First-principles data

crystal; space group; theory; remark; highest optical phonon frequency at Γ [cm⁻¹]
MnSeO₃; No. 14; r2SCAN+U; without LO-TO splitting; 846